First-principles data

With r²SCAN+rVV10, we obtain for ordered Al₂.₅In₀.₅GaN₃As in Imm2 (remark: doubtful: it includes the strain energy of another functional's geometry) an In₃GaN₃As–Al₃GaN₃As mixing energy (Amm2 endmembers as reference) of -31.81 meV per atom.